At the r²SCAN+rVV10 level, the band of the O-H stretch of weakly hydrogen-bonded OH bonded to Si (the higher in wavenumber of 2 such; 2 modes per cell) at the reacting site before the step O-SiMe3* + AlMe3 → O-AlMe2* + SiMe4 (earlier: SiMe3(NMe2) binds at O-H and loses NMe2 as HNMe2) on α-cristobalite SiO2(101) surface with 4.9 single silanol groups per nm² (1.6 nm² cell) (remark: such values missed their lab check in r2SCAN+rVV10) shows a harmonic wavenumber (intensity-weighted mean) of 3751 cm-1 and a harmonic wavenumber with D in place of H of 2732 cm-1.